First-principles data

V₄HfN₅ in I4/m, no. 87 | LAK | calculated energy band gap: 0.00 eV
GeSi₂N₄ in Pm, no. 6, at 10 GPa | GLLB-SC | m_e*: 0.42 mₑ
TiAl₂SrO₆ in R32, no. 155 | DFT-PBEsol (remark: without LO-TO splitting) | maximum zone-center phonon frequency (no LO-TO splitting): 821 cm⁻¹
TiS₂ in P3̄m1, no. 164 | PBE+D3(BJ) | c13: 11.60 GPa | c33: 58.24 GPa | c44: 20.70 GPa | VRH Poisson's ratio: 0.192
Al₃BiO₆ in Cm, no. 8 | DFT-PBEsol (remark: doubtful: it includes the strain energy of another functional's geometry) | formation enthalpy: -2.39 eV atom⁻¹
TaZrC₂ in R3̄m, no. 166 | DFT-PBE | length of lattice vector a: 3.236 Å | c-axis lattice parameter: 15.94 Å | ρ_calc: 10.21 g cm⁻³ | average nearest-neighbor distance: 2.272 Å
LiAgCl₂ in R3̄m, no. 166 | PET-MAD-S 1.6 (machine-learned potential) | arithmetic mean of the Voigt and Reuss shear moduli: 14.42 GPa | Young's modulus (Voigt–Reuss–Hill average): 38.53 GPa | c11: 54.85 GPa | c12: 26.31 GPa | c13: 31.79 GPa | c33: 66.16 GPa
WVO₅ in Amm2, no. 38 | CHGNet 0.3.0 (machine-learned potential) (remark: without LO-TO splitting) | maximum zone-center phonon frequency (no LO-TO splitting): 761 cm⁻¹
Hg₂MgS₂Se in P3m1, no. 156 | SevenNet-l3i5 (machine-learned potential) | lowest zone-center optical phonon frequency (negative if imaginary): 25.64 cm⁻¹
MnLiKO₂ in C2/m, no. 12 | PBE+U | formation enthalpy: -1.87 eV atom⁻¹
CTi2O6 in C222 | SevenNet-0 (machine-learned potential) | bulk modulus: 94 GPa
CoI₂ in C2/m, no. 12 | vdW-DF-C09 (remark: doubtful) | V/N: 26.4 A^3/atom
willemite-II Si3N4 in I-43d | DFT-PBEsol | ρ_calc: 3.465 g cm⁻³ | average nearest-neighbor distance: 1.747 Å | length of lattice vector a: 6.455 Å | minimum nearest-neighbour distance for Si: 1.747 Å; vs experiment: Si3N4 (phase not stated): density 3.1 g/cm³ (bulk)
Sb₂O₂BrI in P4mm, no. 99 | PBE+D3 | formation enthalpy: -1.09 eV atom⁻¹
In4AlGaAs2Sb4 in Cm, +0.5% biaxial strain in the (010) plane | DFT-PBEsol | maximum first-shell Al–neighbour separation r_max: 2.666 Å | lattice strain Δd/d_0 of the (010) planes: -0.330 %
AuO₂ in Cmcm, no. 63 | PBE+D3(BJ) | V/N: 14.1 A^3/atom